DFT results

r2SCAN predicts that Fr2NaAlH6 in Fm-3m has a shortest Al–H distance of 1.80 Å, a shortest Na–H distance of 2.58 Å and a shortest Fr–H distance of 3.12 Å.